First-principles data

[DFT-HSE06] tetragonal In6Sc4TiZr (I4/mmm): density of states within about 0.4 eV of the Fermi level = 0.419 states/eV per atom, spin polarisation near the Fermi level = 17.22 %, largest spin moment on one atom = 1.256 μB
[SOGGA] LiCa3Ru2Ga6 (R3m): density of states within about 0.4 eV of the Fermi level = 0.566 states/eV per atom, energy of mixing from Ca2RuGa3 and Li2RuGa3 in the R-3m structure = 7.565 meV/atom